Crystal & System & Functional & Remark & Result \\
\hline
ionization of [AlF(H2O)5]²⁺ in water to H⁺ and the conjugate base [AlF(OH)(H2O)4]⁺ & - & LC-ωPBE-D3(BJ)/SMD//B3LYP-D4 with no outer waters and a literature proton hydration energy & the same calculation in ωB97M-V/SMD missed its lab check; the method's mean absolute error on like measurements is 4.1 log units & pKa value at 25 °C 1.6 \\
the aqueous equilibrium [Cd(NH2OH)(H2O)5]²⁺ ⇌ [Cd(NH2OH)(OH)(H2O)4]⁺ + H⁺ & ligand, in any protonation state: hydroxylamine & ωB97M-V/SMD//B3LYP-D4 with 12 explicit outer waters & this method missed its lab check; the method's mean absolute error on like measurements is 1.6 log units & pKa value at 25 °C 8.3; standard free energy of reaction (ΔG°_r, 25 °C) 47.1 kJ mol⁻¹ \\
the aqueous equilibrium [Si(OH)3(H2O)2]⁺ ⇌ [Si(OH)4] + H2O + H⁺ & - & ωB97M-V/SMD//B3LYP-D4 with 12 explicit outer waters & this method missed its lab check; the method's mean absolute error on like measurements is 1.6 log units & pKa value at 25 °C -6.4; standard free energy of reaction (ΔG°_r, 25 °C) -36.4 kJ mol⁻¹ \\
reaction [Y(HO2)2(H2O)5]⁺ ⇌ [Y(HO2)2(OH)(H2O)3] + H2O + H⁺ in aqueous solution & ligand, in any protonation state: peroxide & LC-ωPBE-D3(BJ)/SMD//B3LYP-D4 with no outer waters and a literature proton hydration energy & the same calculation in ωB97M-V/SMD missed its lab check; the method's mean absolute error on like measurements is 4.1 log units & pKa value at 25 °C 10.9 \\
ionization of [IrCl(H2O)5]²⁺ in water to H⁺ and the conjugate base [IrCl(OH)(H2O)4]⁺ & - & ωB97M-V/SMD//B3LYP-D4 with no outer waters and a literature proton hydration energy & this method missed its lab check; the method's mean absolute error on like measurements is 4.1 log units; a structure keeps a stray imaginary mode & pKa value at 25 °C -0.9; standard free energy of reaction (ΔG°_r, 25 °C) -5.1 kJ mol⁻¹ \\
the aqueous equilibrium [Ga(H3SiO4)(H2O)5]²⁺ ⇌ [Ga(H3SiO4)(OH)(H2O)4]⁺ + H⁺ & ligand, in any protonation state: silicate & ωB97M-V/C-PCM//B3LYP-D4 with no outer waters and a literature proton hydration energy & the same calculation in ωB97M-V/SMD missed its lab check & pKa value at 25 °C -7.8 \\
the aqueous equilibrium [Fe(H3SiO4)(H2O)5]²⁺ ⇌ [Fe(H3SiO4)(OH)(H2O)4]⁺ + H⁺ & ligand, in any protonation state: silicate & LC-ωPBE-D3(BJ)/SMD//B3LYP-D4 with no outer waters and a literature proton hydration energy & the same calculation in ωB97M-V/SMD missed its lab check; the method's mean absolute error on like measurements is 4.1 log units & pKa value at 25 °C 0.4 \\
aqueous-phase deprotonation reaction C2H4N3⁺ → C2H3N3 + H⁺ & ligand, in any protonation state: 1,2,3-triazole & ωB97M-V/SMD//B3LYP-D4 with no outer waters and a literature proton hydration energy & this method missed its lab check; the method's mean absolute error on like measurements is 3.0 log units & pKa value at 25 °C -2.8; standard free energy of reaction (ΔG°_r, 25 °C) -16.0 kJ mol⁻¹ \\